formula  case  method  remark  E_vac(P+ face) − E_vac(P− face) [eV]
freestanding (001)-oriented Hf0.5Zr0.5O2 thin film 6 cation layers thick, cut from the ferroelectric orthorhombic Pca2_1 phase  H2O coverage of 4 per 26 Å² on each side, polar axis along [001], Hf and Zr on alternating planes, faces identified by the as-cut polarization  PBEsol on r²SCAN+rVV10 geometries  not checked against measurements; the film left that phase as it relaxed, and what it became depends on the search; some molecules are loosely bound and turn easily; sensitive to the arrangement of H  0.01
freestanding (111)-oriented ZrO2 thin film 5 cation layers thick, cut from the ferroelectric orthorhombic Pca2_1 phase  polar axis ∥ c, 4 O removed and 4 NH put in instead at each surface of a 46 Å² cell  LDA on r²SCAN+rVV10 geometries  not checked against measurements; sensitive to the arrangement of H  -1.21
freestanding polar orthorhombic (Pmn2_1) HfO2 (101) slab with 6 cation layers  indexed on a 3.4 × 5.1 × 3.8 Å cell, 1×2 cell, with 1 × (O²⁻ added on the positive face and O²⁻ taken off on the negative face) per 52 Å² cell  HSE06 on r²SCAN+rVV10 geometries  not checked against measurements; it may have no barrier to the lower form; only metastable  0.64
a free-standing (0001) film of 10 cation layers cut from wurtzite (P63mc) GaN  bare  r²SCAN+rVV10  not checked against measurements; the relaxation didn't fully converge; unsure, as the film's gap is nearly or fully closed in r2SCAN+rVV10  -2.11